We ran r2SCAN on hexagonal SrCuP (space group P63/mmc, No. 194) (remark: without LO-TO splitting) and found that its top optical phonon is 263 cm⁻¹.

When monoclinic Rb2AuCuSe2 (space group C2/m, No. 12) (uniaxial strain ∥ [001]: +2%) is calculated with HISS, the calculated band gap is 2.69 eV.